Simulation summary

Crystal	Space group	Case	Theory	Remark	Result	measured
GePN3	P21	-	DFT-r2SCAN	-	κL along the highest-κ direction at room temperature (r2SCAN, BTE) 64.45 W/mK	-
FeZrSbO₆	No. 149	-	r2SCAN+U	-	D_calc 5.82 g cm⁻³; signed distance to the hull of all other phases (positive above) 53 meV atom⁻¹	-
RbCdScTe₃ (010)	No. 63	-	r2SCAN+rVV10	-	ionization energy 2.98 eV	-
gadolinium titanate	No. 227	-	DFT-r2SCAN	-	D_calc 6.58 g cm⁻³; signed distance to the hull of all other phases (positive above) -7 meV atom⁻¹; cohesion energy 6.98 eV/atom	density = 6660 kg/m³, or 6.66 g/cm³
monoclinic gallium(III) selenide	-	-	an optimally tuned hybrid with spin-orbit coupling	-	calculated band gap 2.50 eV	band gap = 1.98 eV (β, 300 K, electrical)
PrAg₂In (331)	No. 225	-	DFT-r2SCAN	-	surface energy 1.08 J/m^2	-
Sr₃Ga₂As₄	No. 15	-	r2SCANh	-	high-frequency dielectric constant 8.66; wavenumber of the lowest optical phonon at the Γ point 54 cm-1; highest optical phonon frequency for q → 0 including the nonanalytic term 257 cm-1	-
Sr2Zr7O16	R-3	(11-23) surface	r2SCAN+rVV10	-	surface energy 1.13 J/m^2	-
Cs₂In₇Sb	No. 115	-	DFT-r2SCAN	-	D_calc 5.95 g cm⁻³; signed distance to the hull of all other phases (positive above) 44 meV atom⁻¹; cohesion energy 2.32 eV/atom; total DOS at the Fermi energy 0.46 per eV per atom	-
In₅As₃S₃	No. 8	-	DFT-r2SCAN	-	D_calc 4.76 g cm⁻³; cohesion energy 3.20 eV/atom	-
Na₄GaAl₂Si₃O₁₂Cl	No. 9	-	DFT-r2SCAN	-	volume 15.3 A^3/atom	-
Cd5OSe4	I-4m2	-	DFT-r2SCAN	-	D_calc 5.80 g cm⁻³; signed distance to the hull of all other phases (positive above) 63 meV atom⁻¹; cohesion energy 2.63 eV/atom	-
Y₃CBi	No. 65	-	r2SCAN, with independent particles	-	k (film, λ = 365 nm) 2.08; refractive index n of the film at 365 nm 2.96	-
rhombohedral cuprous ferrite	-	-	r2SCAN+U	-	Λ50 (r2SCAN+U phonon BTE, 300 K) 80.0 nm; Γ_4ph/Γ_total of heat-carrying phonons at room temperature (r2SCAN+U, BTE) 20.0 %; enhancement of lattice thermal conductivity by isotopic purification at room temperature (r2SCAN+U) 1.39 %	-
praseodymium gallate	No. 167	-	DFT-r2SCAN	4f moments left out	total magnetic moment per atom 0.00 μ_B/atom	-
Cs₂HgTe₂	No. 139	-	DFT-HSE06	-	calculated band gap 2.38 eV	-